Formula; Space group; Case; Method; Remark; Result
HfZrO4; Pc, #7; Ga_Hf-La_Hf pair, polar orthorhombic phase, Hf and Zr in alternate (001) planes, charge -1, spin 1/2, about C1 symmetry, nucleus: O with 1 Ga at 1.93 Å, 1 O at 2.09 Å, 1 Zr at 2.13 Å and 1 La at 2.44 Å, 2.09 Å from the atom with the most spin; HSE06; "this charge is never the stable one; the sign means little, as η is near 1"; "quadrupole coupling eQVzz/h of ¹⁷O 6.39 MHz; field-gradient asymmetry η 0.91"
one N atom on free-standing monolayer h-BN with a four-atom hole (one N and its three neighbours) whose 6 rim atoms each carry one H; -; -; r2SCAN+rVV10; not checked against measurements; further energy gain over its best ordinary site (at a site where it displaces an atom of the sheet, at coarser settings) 0.89 eV
bare a-Al2O3; -; "surface Al atom (bonded to 3 O, and to N of the adsorbate; 0.2 Å below the adsorbate-free surface's top heavy atom) beside intact adsorbed HNMe2, surface coverage 0.90 nm⁻²"; r2SCAN on r2SCAN+rVV10 geometries; one small patch, and a learned potential made the glass; "Bader charge of Al (ground state) 2.46 e; Bader charge of Al (with the core hole, counting its charge) 2.91 e"
Hf substituted at the Ti position in non-crystalline Ti38B25N37; -; averaged over the different sites; r2SCAN; "not checked against measurements; a learned potential made the glass"; substitution energy (against bulk Hf and bulk Ti) 0.33 eV
amorphous Ga-Zn mixed oxide with a molar Ga-to-Zn ratio of 1:2; -; "O atom (neighbours Ga at 1.82 Å (which has 4 O), Zn at 1.93 Å (4 O), Zn at 2.10 Å (5 O); 2.74 Å from the defect) at interstitial H (charge -1; as H on metal; nearest metals Zn at 1.6 Å, Zn at 1.7 Å, Zn at 2.9 Å, Zn at 3.1 Å and Ga at 3.2 Å)"; r2SCAN ΔSCF; "not checked against measurements; a learned potential made the glass; usually not the lowest form at this charge; without the cell's charged background, about 0.2 eV higher per unit of positive charge"; core-level O 1s binding-energy shift (relative to its element's mean in the defect-free film) -0.86 eV
β-Si3N4(0001) with 6.0 NH2 and 6.0 NH per nm²; -; etch step (*N)2(*NH)Si(CF3) + HF(g) → (*N)2SiF(CF3) + *NH2 (HF breaking the Si-N back bond (to *NH)), 1.50 nm² cell; r2SCAN+rVV10; the path runs on past a lower adduct; zero-point correction to the reaction energy (from the separated reactants to the product) 0.11 eV
tetragonal Pt2Si; I4/mmm, #139; unsupported nanowire of diameter 0.45 nm with its axis along [001], made, modeled as a periodic Pt4Si2 cell of 6 atoms; RPBE on rescaled r2SCAN geometries; partly reconstructed from the ideal cut; calculated band gap 0.06 eV
aqueous etch step in which water, assisted by NH3, cleaves the Si-Si bond of the Si cluster model SiHF2-SiH3; -; 3 extra explicit H2O, [etchant] = 1 M, associative alternative to the lowest pathway found; LC-ωPBE-D3(BJ)/SMD//B3LYP-D4; this method missed its lab check; Gibbs energy barrier at 25 °C (largest rise from the reactants or any minimum reached first) 74.8 kJ/mol
Mo(PF3) adsorbed on the Si-terminated Mo5Si3(110) surface; -; -; RPBE//rev-vdW-DF2; "the same calculation in rev-vdW-DF2 missed its lab check; a ligand is bound by another atom than usual"; formation energy (against Mo(s), HF(g), PH3(g) and H2(g)) -0.44 eV
AlN; -; Zn_Al-Vac_Al pair, charge 0, spin 1, about Cs symmetry, nucleus: Zn with 4 N at 1.98 to 2.04 Å, part of the defect, 3.16 Å from the atom with the most spin; r2SCAN on HSE06 geometries; "the ground state is unsure; may be spin-contaminated; the isotropic part lacks core polarization"; "isotropic ⁶⁷Zn hyperfine coupling a 11.2 MHz; axial ⁶⁷Zn hyperfine coupling b (A∥ = a + 2b) 1.51 MHz"
cubic Ga3AlP4; P-43m, #215; Sb_Ga, atomically ordered alloy; DD-RSH-CAM; a further charge may be stable; "highest stable charge 2 e; lowest stable charge 0.00 e"
an As vacancy with added 2 H near the interface of Al2O3 on As-terminated GaAs(001); -; 0.7 Å into the GaAs from interface 1, the upper As-terminated (001) face of GaAs against Al2O3; HSE06; "one site in one model; this method missed its lab check"; transition level above valence band of GaAs (+1/-1) 0.43 eV
Si–O bond cleavage in Si(OH)F2-OH by F⁻ in aqueous solution; -; microsolvated by 3 extra waters, 1 mol/L etchant, associative route; ωB97M-V/SMD//B3LYP-D4; this method missed its lab check; electronic energy of the product complex relative to the separated reactants -53.3 kJ/mol
dissociation of adsorbed N2H4 into adsorbed NH2NH and H on Ir(211) at an EtCp precoverage of 1.6 nm⁻²; -; lateral cell area: 1.82 nm²; harmonic transition-state theory on r2SCAN+rVV10//rev-vdW-DF2; the same calculation in rev-vdW-DF2 missed its lab check on clean surfaces' barriers; "log10 of the forward rate constant in s⁻¹ (200 °C) 8.4; log10 of the forward rate constant in s⁻¹ (300 °C) 9.2; log10 of the forward rate constant in s⁻¹ (400 °C) 9.7; log10 of the backward rate constant in s⁻¹ (300 °C, per site at unit coverages) 0.8"
Si on Hf's site near the interface of monoclinic HfO2(001) on amorphous SiO2; -; site bonded to 7 O atoms, 0.4 Å on the monoclinic HfO2 side of interface 2; r2SCAN; "one site in one model; a metastable level in HSE06; includes a wider rearrangement of the stack; involves a charge at which the stack's own anions bond to each other; the same calculation in HSE06 missed its lab check"; transition level above valence band of monoclinic HfO2 (+2/+1) 0.59 eV
the reaction CHNH2* → CHNH* + H* on Al-terminated Ni2Al3(10-11); -; -; RPBE//rev-vdW-DF2; not checked against measurements; reaction energy (each species adsorbed separately) -0.59 eV
the reaction CHNH* → CH* + NH* on Al/Ru-terminated RuAl(110); -; -; rev-vdW-DF2; -; "C-N distance in the transition state (breaking bond) 1.85 Å; magnitude of the transition state's imaginary frequency (rigid slab) 486 cm-1; net Bader charge on the adsorbate in the transition state -1.42 e; zero-point correction to the forward barrier -0.08 eV"
zinc-blende CdS; F-43m; Pb on Cd's site, in the growth that favours it most, with chemical potentials relative to the elements of -1.32 eV for Pb and -1.61 eV for Cd; r2SCAN with HSE06 band edges; not checked against measurements; "formation energy with Fermi level at valence band top (charge +2) -0.53 eV; formation energy with Fermi level at valence band top (charge +1) -0.12 eV; formation energy with Fermi level at valence band top (charge 0) 0.80 eV; formation energy with Fermi level in mid gap 0.80 eV"
tetragonal Ta; P42/mnm, #136; Cr hopping between interstitial positions; RPBE on r2SCAN geometries; the same calculation in r2SCAN missed its lab check; energy of the highest saddle above the substitutional guest 3.52 eV
intermediate of the gas-phase silylation Pt(CH3)2(cod) + Si2Cl6 → Pt(SiCl3)(CH3)(cod) + SiCl3CH3; -; "singlet, whose only reacting bonds are the old Pt-C and the new Pt-Si; cod: 1,5-cyclooctadiene"; ωB97X-D3(BJ); -; "entropy at 298 K and 1 bar relative to the separated reactants -217.2 J/(mol K); Pt-Si distance (additional bond between the two reactants) 2.40 Å; Pt-Si Mayer bond order (additional bond between the two reactants) 0.78; total Hirshfeld charge on the first reactant's atoms 0.31 e"
gas-phase formation of In(PH2)Cl2 and HCl from InCl3 and PH3 by protonolysis; -; -; transition-state theory with Eckart tunneling on ωB97M-V//ωB97X-D3(BJ); this method missed its lab check on rates; "log10 of the rate constant in cm³ molecule⁻¹ s⁻¹ (100 °C, high-pressure limit) -22.0; log10 of the rate constant in cm³ molecule⁻¹ s⁻¹ (200 °C, high-pressure limit) -20.1; log10 of the rate constant in cm³ molecule⁻¹ s⁻¹ (300 °C, high-pressure limit) -18.9; log10 of the rate constant in cm³ molecule⁻¹ s⁻¹ (400 °C, high-pressure limit) -17.9"
Te-substituted 4H-SiC (P63mc, dopant concentration 7.6×10²⁰ cm⁻³, 1.56% of C positions); -; ordered neutral dopants, h site next to 4 Si, undoped-host r2SCAN lattice, site symmetry Cs, no SOC; LAK on r2SCAN geometries; "not checked against measurements; another form is close in energy, and other methods may prefer it; the valence band edge is ill-defined"; "shift on doping of the lowest level into which the valence band edge splits -0.232 eV; spectral weight of the lowest level into which the valence band edge splits 25 %; shift on doping of the second-lowest level into which the valence band edge splits 0.067 eV; spectral weight of the second-lowest level into which the valence band edge splits 43 %; shift on doping of the third-lowest level into which the valence band edge splits 0.322 eV; spectral weight of the third-lowest level into which the valence band edge splits 22 %"
(101) surface of α-cristobalite SiO2 with a single-silanol density of 4.9 nm⁻²; -; Al atom (bonded to 2 C and 2 Cl) of intact adsorbed [AlMe2Cl]2, surface coverage 0.61 nm⁻²; HSE06 ΔSCF on r2SCAN+rVV10 geometries; "not checked against measurements; partly dissociated, with a bond stretched by over 18%"; core-level Al 2p3/2 binding-energy shift (relative to Al bonded to 2 C and 2 Cl in gaseous [AlMe2Cl]2) -0.84 eV
amorphous In-Ga mixed oxide with a molar In-to-Ga ratio of 1:2; -; "Ga atom (neighbours O at 1.83, 1.89, 1.94 and 1.99 Å; nearest metal Ga at 2.91 Å; 1.65 Å from the defect) at an O vacancy (charge +1; the missing O was bonded to 3 Ga; nearest metals Ga at 1.6 Å, Ga at 1.8 Å, Ga at 2.1 Å, In at 3.1 Å and Ga at 3.6 Å)"; HSE06 on r2SCAN geometries; "not checked against measurements; a learned potential made the glass; it may ionize in a larger cell; this method's Ga and In couplings were 30 to 70% too small in two measured radicals; the isotropic part lacks core polarization; this form is never the stable one in HSE06"; "isotropic ⁶⁹Ga hyperfine coupling 773 MHz; principal ⁶⁹Ga hyperfine value (smallest in size) 733 MHz; principal ⁶⁹Ga hyperfine value (middle in size) 739 MHz; principal ⁶⁹Ga hyperfine value (largest in size) 847 MHz"